When Ni diffusion along the symmetric tilt grain boundary of hcp Ru with boundary plane (11-24) and tilt axis [1-100] is calculated with r2SCAN (remark: this method missed its lab check), the Em(Ni_Ru–V_Ru) along [1-100] is 1.86 eV, the Em(Ni_Ru–V_Ru) along [22-4-3] is 1.62 eV, the Ni interstitial(cy) migration barrier along [1-100] is 2.22 eV and the Ni interstitial(cy) migration barrier along [22-4-3] is 1.90 eV.